First-principles data

Yb$_6$Mg$_2$Sb$_2$Te$_5$ (R-3m, No. 166)
functional: HSE06
calculated lowest direct bandgap: 1.59 eV

ZrVZn$_4$ intermetallic (P6$_3$mc, No. 186), (11-22)-oriented surface
functional: r2SCAN
surface energy γ: 1.7 J m⁻²

tantalum nickel telluride Ta$_2$Ni$_7$Te (I4mm, No. 107)
functional: r2SCAN+rVV10
heat of formation: -0.3 eV/atom

Mg$_3$Pt$_{17}$Ga$_4$ intermetallic (Pmmm, No. 47), (321)-oriented surface
functional: r2SCAN
E$_{ads}$ of CO (r2SCAN): -2.07 eV

gadolinium pyrosilicate (P2$_1$/c, No. 14), neutral vacant oxygen site, at the O-rich extreme
functional: r2SCAN
energy of formation: 5.7 eV

CsBa$_7$Sc$_4$Nb$_4$O$_{24}$ (P-43m, No. 215)
functional: r2SCAN
V/N: 14 A^3/atom

Ag2BeSiO4 (Pc)
functional: r2SCAN
elastic shear modulus: 44 GPa
E-modulus: 118 GPa

W5Mo4S30 (P3), (0001) surface, against: water
functional: band alignment (HSE06, as a correction to r2SCAN+rVV10)
energy difference E$_C$ − E(H⁺/H₂) at pH 7 (HSE06, vacuum scale): 0.21 eV
VBM offset below the O₂/H₂O redox level at pH 7 (HSE06): 0.83 eV
min(HER margin, OER margin) at pH = 7 (HSE06, most stable surface): 0.21 eV

neodymium nickel boride NdNiB (P4/nmm, No. 129)
functional: r2SCAN
V/N: 17 A^3/atom

Sc2Ge2O7 (C2/c)
functional: r2SCAN
mass density: 4.21 g/cm3
ΔE vs. competing phases: 10 meV/atom
cohesive energy of the solid: 6.01 eV/atom

calcium copper oxide CaCu$_3$O$_4$ (Pm-3n, No. 223)
functional: r2SCAN+U
average linear thermal expansivity at T = 300 K from a full QHA calculation with r2SCAN+U: 8.9 ppm/K
proportion of the positive part of the thermal expansion coefficient α at 300 K cancelled by phonons with Grüneisen parameter γ < 0, from r2SCAN with a Hubbard U correction: 0.00 %

NaSbTeO$_6$ (P-31c, No. 163)
functional: r2SCAN
heat of formation: -1.5 eV/atom

yttrium aluminum bromide YAlBr$_6$ (P-1, No. 2)
functional: r2SCAN
net magnetic moment μ: 0.0 Bohr magnetons per atom

HgNa2GeO4 (Pc)
functional: HSE06
calculated lowest direct bandgap: 2.99 eV

GdMg$_{11}$GaSi$_{11}$O$_{36}$ (Pm, No. 6)
functional: r2SCAN
heat of formation: -2.8 eV/atom

LiBaAgGeS4 (P-421m)
functional: r2SCAN+rVV10
mass density: 4.14 g/cm3
ΔE vs. competing phases: -2 meV/atom
cohesive energy of the solid: 4.12 eV/atom

BAs (P42/mnm), interstitial H
functional: r2SCAN, against HSE06's band edges
donor ionisation energy (E$_C$ − E$_D$): 1.09 eV
acceptor level above the VBM: 0.53 eV
deepest defect energy level (above the VBM or below the CBM, whichever is closer): 0.53 eV
formation energy of interstitial H⁺ with the Fermi level at the valence band maximum: 2.06 eV

AcRu2Ge2 (P4/nmm), (103) surface
functional: r2SCAN
surface energy γ: 1.3 J m⁻²

Ge3Nb3O14 (P-1)
functional: r2SCAN
elastic shear modulus: 73 GPa
E-modulus: 189 GPa

sodium actinium sulfide NaAcS$_2$ (R-3m, No. 166)
functional: r2SCAN+rVV10
lowest hole effective mass in any crystal direction: 1.25 m_e
maximum eigenvalue of the hole effective-mass tensor: 2.12 m_e
magnitude of the exchange splitting of the valence band edge: 0.00 eV
vertical energy spacing from the valence band edge to the next band below: 0.21 eV

YSbI$_6$ (R3, No. 146)
functional: an optimally tuned hybrid (PBE-based, with a spin-orbit correction)
calculated smallest vertical gap minus fundamental gap at the optimally tuned hybrid level: 0.04 eV

LaO(O$_2$) (Cmcm, No. 63), (010)-oriented surface
functional: r2SCAN
surface energy γ: 0.3 J m⁻²

YRh$_3$ intermetallic (P6$_3$/mmc, No. 194), (11-24)-oriented surface
functional: r2SCAN
surface energy γ: 2.0 J m⁻²

SrLa2GeTe2 (P-3m1)
functional: HSE06
calculated lowest direct bandgap: 0.45 eV
calculated E$_g$ (with SOC): 0.14 eV

magnesium zinc oxide Mg$_3$Zn$_{11}$O$_{14}$ (R3, No. 146)
functional: r2SCAN+rVV10
elastic shear modulus: 86 GPa
E-modulus: 224 GPa

barium zinc tin oxide Ba$_6$ZnSnO$_2$ (Imm2, No. 44), (010)-oriented surface
functional: r2SCAN
remark: on (010), N next to Ba, H to O
dissociative chemisorption energy of NH$_3$ with fragments on neighbouring sites at the r²SCAN level: -0.89 eV

zirconium molybdenum carbide Zr$_2$Mo$_3$C$_5$ (P-6m2, No. 187)
functional: LDA
net magnetic moment μ: 0.0 Bohr magnetons per atom

copper cadmium palladium sulfide Cu$_3$CdPd$_{12}$S$_7$ (R3m, No. 160)
functional: r2SCAN
elastic shear modulus: 38 GPa
E-modulus: 104 GPa

La2MgO4 (P4/nmm)
functional: HSE06
heat of formation: -3.2 eV/atom

barium silver oxide Ba$_2$Ag$_2$O$_5$ (P4$_2$/m, No. 84)
functional: r2SCAN
remark: the magnetic order is undecided
maximum local moment m$_{max}$: 0.33 μ_B
saturation magnetization: 0.01 T
abs((N_↑ − N_↓)/(N_↑ + N_↓)) at E$_F$: 33 %
E(lowest non-FM order) − E(FM): 1 meV per magnetic atom

SiOSe$_3$ (P3$_1$, No. 144)
functional: r2SCAN+rVV10
net magnetic moment μ: 0.0 Bohr magnetons per atom

zinc tin telluride Zn$_{26}$SnTe$_{27}$ (F-43m, No. 216)
functional: r2SCAN+rVV10
mass density: 5.65 g/cm3
ΔE vs. competing phases: 31 meV/atom
cohesive energy of the solid: 2.62 eV/atom